Crystal; Symmetry; Case; Method; Remark; Result
Ta2C (tantalum hemicarbide); P-3m1, #164; vacancy-mediated migration of gold, at a Ta lattice site with a paired Ta vacancy, rich limits bounded by the pure elements or by spontaneously forming vacancies, no competing compounds included; optB86b-vdW on r2SCAN geometries; "the same calculation in r2SCAN missed its lab check; diffusion in real samples may be far faster"; "activation energy for diffusion including vacancy formation in the tantalum-rich limit 7.41 eV; activation energy for diffusion including vacancy formation in the carbon-rich limit 6.41 eV"
bare Pt(111); -; ordered monolayer of the phosphonic acid C12H11O3P (R-PO(OH)2 → RPO3H* + ½ H2, R = biphenyl-4-yl), 4.28 molecules per nm², 2 per cell; rev-vdW-DF2; this kind of calculation missed its lab check; coating thickness t (highest atom of the surface before coating to highest atom of the monolayer, H ignored) 10.8 angstrom
free-standing ZrO2 slab (parent phase: antipolar orthorhombic Pbca, orientation: (001), cation layers: 6); -; indexed to 10.1 Å × 5.3 Å × 5.1 Å, uncovered surfaces, 1 Al for Zr and 1 H_i per 53 Å² of cell area, dopants in the outermost cation layer; r2SCAN+rVV10; not checked against measurements; "avg. effective CN of Al 5.0; average nearest-neighbor bond length of Al 1.880 angstrom; mean Bader charge q_B of aluminum 2.50 e; shortest interatomic distance between Al and H 2.41 angstrom; mean bond-vector change far from the dopant atoms 0.00 angstrom"
amorphous In-Ga-Zn-O (In:Ga:Zn = 1:1:4); -; "O atom (bonded to 1 Ga and 2 Zn; 3.30 Å from the defect) at interstitial H (charge -1; as a hydroxyl; nearest metals Zn at 2.3 Å, Zn at 2.7 Å, Zn at 2.7 Å, Ga at 2.8 Å and In at 2.8 Å)"; LAK on r2SCAN geometries; "such values missed their lab check; a learned potential made the glass; metals trap two of the electrons, and in HSE06 such forms are almost never as stable as charge +1; includes a lasting rearrangement of the glass"; ¹⁷O C_Q 4.21 MHz
Si-H bond cleavage in Si(OSiH3)(SiH3)2-H (cluster model of Si native oxide) by aqueous HF2⁻; -; 3 added explicit waters, c(etchant) = 1 mol/L, along the associative path; PBE0-D3(BJ)/SMD//B3LYP-D4; "this method missed its lab check; no saddle was found, so a constrained structure stands in for it"; Gibbs free energy change at 25 °C from the separated reactants to transition state 1 (Si-F bond-forming step) 39.3 kJ/mol
NbC; Fm-3m; Rh migration by the vacancy mechanism, on Nb's site, paired with a vacancy of Nb; RPBE on r2SCAN geometries; "not checked against measurements; the ideal crystal is unstable in this method; activation energies built on it missed their lab check"; "3D migration barrier 4.16 eV; highest transition-state energy among the impurity hops, referenced to the ground-state impurity–vacancy complex 2.04 eV"
amorphous oxide of Ga and Zn in the atomic ratio 1:5; -; "Ga atom (bonded to 5 O; to 4 O without the defect; 3.81 Å from the defect) at an O vacancy (charge +2; the missing O was bonded to 1 Ga and 2 Zn; nearest metals Zn at 1.8 Å, Zn at 1.8 Å, Ga at 2.9 Å, Zn at 3.1 Å and Zn at 3.5 Å)"; r2SCAN; "such values missed their lab check; a learned potential made the glass; the sign means little, as η is near 1"; "⁷¹Ga quadrupolar coupling constant C_Q 11.7 MHz; asymmetry parameter of the nuclear quadrupole interaction 0.97"
Hf0.5Zr0.5O2:Al,W (12.5 and 6.25 cat%, respectively) in the monoclinic P21/c phase; -; stress-free, Hf13Zr13Al4W2O64 SQS supercell, one configuration; PBEsol; not checked against measurements; energy relative to the polar orthorhombic Pca2_1 phase -68.3 meV per formula unit
amorphous oxide of In and Ga in the atomic ratio 1:2; -; O atom (neighbours Ga at 1.85 Å (which has 5 O), Ga at 1.89 Å (5 O), In at 2.28 Å (5 O)), sample 3, generated by quenching, no defect introduced, smeared by 1 eV, energy axis anchored to the peak position measured for ZnO; r2SCAN with a full core hole; "such values missed their lab check; a learned potential made the glass"; "onset energy of the oxygen K-edge NEXAFS spectrum at the 0.25 Mb level 532.37 eV; center of gravity of the O K-edge absorption from 528 to 548 eV 538.77 eV; E_peak (O K-edge XAS, peak 1 of 4) 534.1 eV; O K-edge XAS peak position (peak 2 of 4) 536.1 eV; photon energy at the 3rd of 4 O K-edge absorption maxima 538.4 eV; energy position of peak 4 of 4 in the O K-edge X-ray absorption near-edge structure 544.7 eV"
atomic N adsorbed on TiN(111), with a full layer of F in the places of the next N; -; adsorbate density 1.08 nm^-2; RPBE; "an idealized termination; a bond of the surface opens"; closest bonding distance of adsorbate N to surface Ti 1.76 angstrom
Ge-Si bond breaking by H2O in the water-solvated Ge(SiH3)(OH)2-SiH3 cluster model of SiGe; -; 4 additional explicit water molecules, pure water, associative mechanism; B3LYP-D4/C-PCM; "this method missed its lab check; ωB97M-V's barriers for Ge and SiGe are far above those from measured etch rates"; Gibbs free energy at 25 °C of the upper point relative to the lower point (points taken from the ωB97M-V barrier) 152.3 kJ/mol
the reaction SiH3N(CH3)2* → SiH2N(CH3)2* + H* on Si-terminated NbSi2(10-12) precovered with 3.9 N(CH3)2 per nm²; -; 1.53 nm² cell; rev-vdW-DF2; "this method missed its lab check on clean surfaces' barriers; the layer rearranges into a higher form than its reference, and a lower one may exist; getting through the layer probably has a higher barrier; no saddle, as the path falls straight to the products; the top lies below the separated reactants or products"; maximum energy along the proposed reaction path, relative to the gas-phase reactant -0.42 eV
Be (beryllium); P63/mmc, #194; under (0001)[1-100] shear, all other stress components relaxed; r2SCAN; -; "true stress in shear at 1.4% strain 2.45 GPa; true stress in shear at 3.5% strain 6.03 GPa; true stress in shear at 7% strain 11.5 GPa; true stress in shear at 10.5% strain 15.9 GPa; true stress in shear at 12.2% strain 17.0 GPa; true stress in shear at 14% strain 17.4 GPa"
amorphous In-Ga-Zn oxide (In:Ga:Zn = 10:1:1); -; O atom (bonded to 2 In and 1 Ga at 1.82 to 2.16 Å), defect-free, quenched sample 5; HSE06 on r2SCAN geometries; "such values missed their lab check; a learned potential made the glass"; ¹⁷O C_Q 5.39 MHz
amorphous In-Ga-Zn-O (In:Ga:Zn = 3:2:1); -; "O atom (bonded to 1 In, 1 Ga and 1 Zn; 3.78 Å from the defect) at an O vacancy (charge 0; the missing O was bonded to 1 In, 1 Ga and 1 Zn; nearest metals Zn at 2.1 Å, In at 2.3 Å, Ga at 2.5 Å, Ga at 2.6 Å and Zn at 3.2 Å)"; r2SCAN; "not checked against measurements; a learned potential made the glass; with the core hole its sign may differ"; "O 1s binding energy shift in the initial-state approximation, relative to the O mean in the pristine film 0.42 eV; ΔE_B(O 1s, initial state) with respect to the same site in the defect-free cell 0.24 eV"
breaking of the In-O bond by HCl(aq) in indium silicate modeled as the cluster In(OH)2(H2O)-OSi(OH)3; -; 1 M preassembled etchant plus 3 more explicit water molecules, initial binding of the incoming ligand at the metal, not the lowest channel identified; r2SCAN-D4/SMD//B3LYP-D4; "this method missed its lab check; the metal has fewer neighbors than in many solids, so may react far more easily than its film; the metal may hold too few waters; ωB97M-V's barriers on metals are below measured ones; forms with a further bridge, which can be much lower, were left out"; Gibbs free energy barrier at 25 °C (largest rise from the reactants or any preceding minimum) 22.5 kJ/mol
reaction of F⁻ with the Si(SiH3)3–Br cluster model of halogen-etched Si that breaks the Si–Br bond in water; -; 3 added explicit waters, c(etchant) = 1 mol/L, along the associative path; ωB97M-V/SMD//B3LYP-D4; "this method missed its lab check; rough, as its top isn't a saddle"; "gas-phase electronic energy component of the Gibbs free energy of activation at 25 °C -68.5 kJ/mol; continuum solvation contribution to the Gibbs energy of activation at 25 °C 41.9 kJ/mol; vibrational zero-point term in the activation Gibbs energy at T = 25 °C 6.9 kJ/mol; thermal enthalpy component of the free energy barrier at 25 °C 0.2 kJ/mol; -TΔS term in the Gibbs free energy barrier at 25 °C 55.1 kJ/mol"
gas-phase ion-pair formation e⁻ + Ru(MeCp)(NH2) → Ru(MeCp)⁺ + NH2⁻ + e⁻; -; -; CCSD(T)//ωB97X-D3(BJ); "not checked against measurements; some of this molecule's thresholds have a large triples correction"; thermochemical threshold at 0 K 8.93 eV
amorphous In-Ga-Zn oxide (In:Ga:Zn = 2:1:2); -; "Zn atom (neighbours O at 1.92, 1.97 and 2.14 Å; H at 1.61 Å; nearest metal Ga at 2.97 Å; 1.61 Å from the defect) at an O vacancy holding one H (charge -1; as H on metal; the missing O was bonded to 1 In, 1 Ga and 1 Zn; nearest metals Ga at 1.5 Å, Zn at 1.9 Å, In at 2.0 Å, Zn at 3.4 Å and Zn at 3.7 Å)"; r2SCAN; "such values missed their lab check; a learned potential made the glass; it may ionize in a larger cell; metals trap two of the electrons, and in HSE06 such forms are almost never as stable as charge +1"; "electric quadrupole interaction constant C_Q(⁶⁷Zn) 28.1 MHz; asymmetry parameter of the nuclear quadrupole interaction 0.35"
HfZrO4 (HZO); Pc, #7; oxygen-site fluorine paired with hafnium-site yttrium, atomically ordered alloy, global-minimum geometry for each charge state q; DD-r2SCAN; not checked against measurements; "lowest principal value of the elastic dipole tensor for q = -2, E_F = E_VBM (positive = expansive) 7.6 eV; intermediate principal value of the force dipole tensor (elastic dipole, positive for dilation of the crystal) in the -2 charge state, E_F at the valence band top 15.9 eV; highest elastic dipole principal value for the defect with charge -2, Fermi level at the top of the valence band (expansion positive) 26.2 eV"
wurtzite aluminum nitride; P63mc, #186; nitrogen-site carbon paired with nitrogen-site oxygen, charge -1, spin 1/2, about Cs symmetry, nucleus: Al with 3 N at 1.90 to 1.95 Å and 1 O at 2.02 Å, with the most spin, mean of 2 alike; DD-PBE0 on HSE06 geometries; "this charge is never the stable one; the isotropic part lacks core polarization"; "²⁷Al isotropic hyperfine coupling constant 213 MHz; ²⁷Al anisotropic hyperfine constant b (A∥ = a + 2b) 18.1 MHz"
HfO2-on-SiO2 dielectric stack on the (001) surface of silicon; -; "O atom (bonded to 2 Si at 1.60 Å with an angle of 152°; 2.6 Å from the defect's centre; 2.9 Å into the amorphous SiO2 from the SiO2/HfO2 interface nearest the channel's upper face) at interstitial O (charge 0; 1.1 Å into the amorphous SiO2 from the Si/SiO2 interface at the channel's upper face) in a stack"; HSE06; "one small model of the interface; atoms move off their sites"; IAO-derived net atomic charge q(O) in the ground state -0.92 e
bare amorphous InGaZnO4; -; "surface Zn atom (bonded to 3 O, and to C of the adsorbate; 1.1 Å below the adsorbate-free surface's top heavy atom; one of 2 alike) beside adsorbed InCp (with a ligand detached from its metal), coverage 0.86 per nm²"; r2SCAN ΔSCF on r2SCAN+rVV10 geometries; "its lab check passed, but had no case like this; one small patch, and a learned potential made the glass; partly dissociated, with a bond stretched by over 18%"; "Zn 2p3/2 binding energy shift relative to the substrate peak 0.11 eV; ΔBE_initial(Zn 2p3/2) vs. substrate peak 0.23 eV; Zn 2p3/2 XPS shift due to final-state effects, measured from the substrate's own peak -0.12 eV"
Cu2O (cuprous oxide); Pn-3m, #224; hydrogen interstitial, μ_tot(q = 0) = 1 μB, μ_tot(q = -1) = 0 μB, q = -1 in a metastable atomic configuration; HSE06 + one-dimensional multiphonon theory; such values missed their lab check badly, and real capture can be far faster; "direct MPE electron capture cross section at room temperature (initial charge 0) 1.1e-16 cm²; direct MPE electron capture cross section at 150 K (initial charge 0) 8.4e-17 cm²; direct MPE electron capture cross section at 450 K (initial charge 0) 1.5e-16 cm²; electron capture coefficient C_n at room temperature by direct multiphonon capture, initial charge state 0 1.4e-09 cm³/s; thermal activation energy of σ_n near 300 K, electron capture at q = 0 0.02 eV"